Task: estimate the HSE06@PBE result for Cd3Se2Te (P21, monoclinic).
Answer: calculated largest eigenvalue gap in the neighborhood of the Fermi level 1.008 eV and calculated E_gap (HOMO-LUMO) 1.008 eV